First-principles data

hexagonal Mo1 S1 Se1 in P-6m2, no. 187 (biaxially strained by +2% in the (0001) plane) was studied in DFT (LDA) (remark: doubtful: the gap is so narrow that the bands may be inverted), where its electron effective mass m* equals 0.56 m_0. Within DFT-PBEsol, tetragonal Al5 As1 N4 in I-4, no. 82 is found to have an electron effective mass m* of 0.33 m_0. LaYAl2O6 in I-42m (-4.5% uniaxial strain along [001]) was studied in DFT-PBEsol, where its electron effective mass m* equals 0.62 m_0. Within DFT-PBE, rhombohedral Al1 In1 O3 in R3, no. 146 is found to have an electron effective mass m* of 0.28 m_0. cubic Ba2BiSbO6 (biaxially strained by +1.2% in the (001) plane) was studied in GLLB-SC, where its electron effective mass m* equals 0.36 m_0. Within WC, a sheet of GeS is found to have an electron effective mass m* of 0.17 m_0. Within GLLB-SC, elemental silicon clathrate VIII (at 1.5 GPa) is found to have an electron effective mass m* of 0.51 m_0. Experiment gives Si (phase not stated) at ambient pressure an electron mass of 0.19 m_e (smallest effective mass). α-sodium metaaluminate was studied in GLLB-SC, where its electron effective mass m* equals 0.45 m_0. orthorhombic Cs2 P2 Si1 in Ibam, no. 72 (-1.5% [010] uniaxial strain) was studied in DFT-PBEsol, where its electron effective mass m* equals 0.55 m_0. Within DFT-PBEsol, trigonal Mg2 O3 Zn1 in P-3m1, no. 164 (biaxially strained by +3% in the (0001) plane) is found to have an electron effective mass m* of 0.29 m_0. orthorhombic Ge1 O8 Ti3 in Pmmm, no. 47 (constrained to the GeSn3O8 lattice) was studied in PW91, where its electron effective mass m* equals 0.35 m_0. monoclinic Ge2 O8 Si1 Sn1 in C2/m, no. 12 (-1% [001] uniaxial strain) was studied in PBE+D3(BJ), where its electron effective mass m* equals 0.25 m_0.